Crystal, System, Functional, Workfunction [eV]
PtB, "slab model of the (11-20) surface, ~9 Å thick, outermost Pt replaced by Ni", DFT (PBEsol), 5.0